{"compound": "Ba2SiGeO6", "space_group": "P21", "method": "DFT (LDA)", "remark": "doubtful: it includes the strain energy of another functional's geometry", "heat of formation [eV/atom]": -3.0}